Simulation summary

[PBEsol] ordered HgS0.25Te0.75 (P3m1): wavenumber of the lowest-lying optical phonon at the Brillouin zone centre (negative if imaginary) = 15.75 cm⁻¹
[MACE-MPA-0 (machine-learned potential)] Sr2Pb3O8 (C2/m): G_VRH = 31.78 GPa, Hill Young's modulus E_H = 84.99 GPa, Poisson's ratio ν_H in the Hill approximation = 0.337, isotropic aggregate V_P = 4.310 km/s, polycrystalline shear wave velocity = 2.136 km/s, Θ_D (elastic) = 277.8 K
[rev-vdW-DF2] SeO2 (selenium(IV) oxide) (P1): bulk modulus B = 21 GPa
[PBEsol] GaSc2N3 (Cmcm), -1.5% biaxial strain in the (100) plane: energy difference ΔE with respect to the unstrained lattice = 4.605 meV/atom, average of the two in-plane principal stresses (tension taken as positive) = -3.802 GPa